First-principles data

compound; case; theory; remark; result
individual nickel atom adsorbed on Si(111) whose outermost atoms are each terminated by one hydrogen atom; -; r2SCAN+rVV10; "the adatom is metastable, as it's lower once it enters or rearranges the surface; it lies within the top layers, so is no ordinary adatom"; "adatom–Si bond length (shortest) at the most stable site 2.28 angstrom; adsorption height at the most stable site, measured from the clean surface's topmost atom -2.14 angstrom; Hirshfeld spin moment (absolute value) of the adsorbed atom at its global-minimum adsorption site 0.00 Bohr magnetons"
intermediate of the gas-phase reaction WCl5 + Si(NH2)4 → W(NHSi(NH2)3)Cl4 + HCl; "doublet, whose only reacting bonds are the old H-N and the new W-N; second reactant: a molecular model of an amino group; surface modeled: silicon nitride"; ωB97X-V; -; "H–Cl separation for the bond created by the reaction 2.22 angstrom; H-Cl MBO (bond formed on reaction) 0.16"
a free-standing (100) film of 6 cation layers cut from polar orthorhombic (Pca21) HfO2; polar axis c, bare; r2SCAN+rVV10; not checked against measurements; "avg. cation Bader charge, cation layer no. 1 from surface, avg. of both faces 2.59 e; avg. cation Bader charge, cation layer no. 2 from surface, avg. of both faces 2.65 e; avg. cation Bader charge, cation layer no. 3 from surface, avg. of both faces 2.66 e"
clean Mo(110) surface with adsorbed CH3CO2H; molecular adsorption, coverage 0.89 nm⁻²; rev-vdW-DF2; the same calculation in r2SCAN+rVV10 missed its lab check; energy of adsorption, negative when adsorption is favorable -1.71 eV
gas-phase electron-impact dissociative ionization e + CoH2F → CoHF⁺ + H + 2e; -; ωB97M-V//ωB97X-D3(BJ); "not checked against measurements; a ground state's spin is unsure; a species has a lower, rearranged form; spin-contaminated"; thermochemical threshold Eth(0 K) 11.21 eV
4H-SiC(0001), with one OH on each top Si atom; "O atom (in ClMoO2; bonded to Mo; accepting an H bond from O; one of 2 alike) of the adsorbed product of the step O-H* + MoO2Cl2 → O-MoO2Cl* + HCl, coverage 1.02 per nm²"; r2SCAN ΔSCF on r2SCAN+rVV10 geometries; "not checked against measurements; an idealized termination; the product may have lower forms; less sure, as electrons probably drifted into a level that the hole pulls down"; "O 1s core-level shift with respect to Mo-bound O in gaseous MoO2Cl2 -3.03 eV; final-state contribution to the O 1s core-level shift relative to O bonded to Mo in gas-phase MoO2Cl2 -1.48 eV"
Au_Pt defect in a free-standing 1T-PtSe2 monolayer; -; r2SCAN+rVV10; "a lower bound, as the guest's own compounds aren't counted; not checked against measurements"; "formation energy in charge state 0, Pt-rich conditions, with Au in equilibrium with fcc Au 1.94 eV; formation energy in charge state 0, Se-rich conditions, with Au in equilibrium with fcc Au 0.87 eV"
scission of the bond to F in gaseous CF3CH=CF2 yielding CF3CHCF; parent molecule: 1,1,3,3,3-pentafluoropropene; B2GP-PLYP-D3(BJ)//ωB97X-D3(BJ); not checked against measurements; BDE(0 K) 5.41 eV
non-crystalline InGaZnO4; "Ga atom (neighbours O at 1.91, 1.92, 2.04 and 2.08 Å; nearest metal In at 2.99 Å; 2.21 Å from the defect) with the most spin in its sphere at an O vacancy (charge +1; the missing O was bonded to 1 In and 2 Ga; nearest metals Ga at 2.2 Å, In at 2.3 Å, Ga at 2.9 Å, In at 2.9 Å and Zn at 3.6 Å)"; HSE06 on r2SCAN geometries; "a learned potential made the glass; this form is never the stable one in HSE06"; "s contribution to the local spin moment in the PAW sphere 0.067 electrons; p-orbital spin population in the atom's PAW sphere 0.067 electrons; local d spin magnetization in the PAW sphere 0.013 electrons"
Y,Ta co-doped antipolar orthorhombic Pbca ZrO2 with 6.25% Y and 6.25% Ta on the cation sites; on a (001) polar-phase template at +2% epitaxial strain, in its own energetically favored orientation, one Zr28Y2Ta2O64 quasirandom configuration; DFT-LDA; not checked against measurements; theoretical VBM–CBM gap (counting any defect levels) 3.51 eV
amorphous In-Ga-Zn-O (In:Ga:Zn = 1:3:6); "Ga atom (bonded to 4 O; 3.75 Å from the defect) at an O vacancy (charge +2; the missing O was bonded to 2 In, 1 Ga and 1 Zn; nearest metals In at 2.0 Å, Zn at 2.2 Å, Ga at 2.3 Å, In at 2.7 Å and Zn at 3.3 Å)"; LAK on r2SCAN geometries; "such values missed their lab check; a learned potential made the glass; includes a lasting rearrangement of the glass"; NQCC C_Q for Ga-71 13.3 MHz
Co native oxide surface model: wurtzite CoO(0001), 5.7 OH/nm², all bridging; "reaction [C6H6N]* + Hf(NMe2)4 → NMe2* + [C6H6N]Hf(NMe2)3 (Hf(NMe2)4 = tetrakis(dimethylamido)hafnium) at a full inhibitor layer of aniline (bound by aniline + OH* → C6H6N* + H2O; 3.6 per nm²), less one molecule per cell,, 10 Pa gas pressure, 1.40 nm² cell"; transition-state theory on rev-vdW-DF2//r2SCAN+rVV10; "not checked against measurements; a higher saddle may lie on the way; from a constrained structure, not a true saddle; the products lie above the transition state; the top may be a constrained point on the way into the layer; this method nearly closes the oxide's gap; with estimated vibrations"; "activation energy for reaction out of the adsorbed state from the Arrhenius equation at 250 °C 0.62 eV; log10 of the first-order rate constant for reaction of the adsorbed species, in s⁻¹, at 250 °C 6.1; log10 of the probability of reaction per gas-surface collision at 250 °C -6.0"